We ran HSE06 on hexagonal Sc2RuAl3 [P63/mmc] and found that its density of states within about 0.4 eV of the Fermi level is 0.448 states/eV per atom.

When cubic TiIr6Rh [Fm-3m] is calculated with r2SCAN, the density of states within about 0.4 eV of the Fermi level is 0.801 states/eV per atom.

When a nitrogen substitutional on oxygen (NO) (next to 4 Ba and 2 La) in triclinic Ba3LaO4 [P-1] (1/16 substitution) is calculated with r2SCAN, the density of states within about 0.4 eV of the Fermi level is 0.202 states/eV per atom.

We ran r²SCAN-L on monoclinic Hf2ZrNi4Si4 [C2/m] and found that its density of states within about 0.4 eV of the Fermi level is 0.369 states/eV per atom.